formula	space group	system	functional	remark	result
TiNi₂Te₃	P2₁/m	Hf_Ti, 1/4 substitution	r2SCAN+rVV10	-	ΔE_sub -0.2 eV
BeSiSb₂	I4̄2d	-	PBEsol	doubtful	ε(0) 14
Au₅Ag₅Sn₂	C2/m	Pd_Au (next to 7 Ag, 3 Au and 2 Sn), 1/15 substitution	PBEsol	doubtful	ΔE_sub -0.4 eV
TiPt₉Pd₂	P4/mmm	Ti_Pt⁰ (site 1 of 4), 24-atom supercell, elemental reference states	PBEsol	-	formation energy -0.9 eV
BaMg2S3	Immm	-	r2SCAN	-	harmonic mean of the directional hole effective masses 0.542 m0
Al2B6N5P3	P3m1	Se substituting for P (site 1 of 3), 8.33% Se	r2SCAN	-	unit-cell parameter a 2.957 Å; cell length c 19.78 Å; average bond length at the dopant site (4 nearest neighbors) 2.004 Å; volume change per atom 0.555 %
Ni3In	Pm-3m	(311) surface, 5.6 Å film	PBEsol	-	γ_surf 1.9 J/m^2
La₂Y₃LuO₉	P3m1	V_O⁰ (site 5 of 9), simulation box of 45 atoms	r2SCAN	-	average outward breathing displacement of the defect's nearest neighbours -0.003 Å; largest displacement magnitude among host-lattice atoms 0.060 Å
TaCo₆Al	P6̄m2	Hᵢ⁰, simulation box of 24 atoms	PBEsol+DMFT	-	largest long-lived d-shell local moment in the paramagnetic state 0.390 Bohr magnetons; instantaneous d-shell moment (maximum over sites) 1.475 Bohr magnetons
LaLuO₃(112̄0) surface	P3m1	d_slab = 5.6 Å	SCAN	-	electron affinity 1.2 eV
MgTaPt₂	-	thin film exposing the (110) face, thickness ≈ 12 Å, Cd substituted for the outermost Mg	r2SCAN	-	workfunction 4.7 eV
Bi₂Si₃O₉	P6₃/m	vanadium substitutional on Bi, 1/4 substitution	HSE06	doubtful: it includes the strain energy of another functional's geometry	ΔE_sub -2.1 eV